First-principles data

We ran r2SCAN meta-GGA on TiZrBa2O6 (Pmm2, orthorhombic) (-0.75% strain applied along the [001] axis) and found that its mean atomic volume is 13.9 Å^3/atom.